Computed values

Crystal	Symmetry	Functional	Te 5s-band center vs. E$_{F}$ (occupied states) [eV]	Te 5p electron count per atom (filled states)	Te 5p-band center vs. E$_{F}$ (occupied states) [eV]
Y$_{5}$Sb$_{4}$Te	Immm	r2SCAN+rVV10	-12.58	4.6	-4.25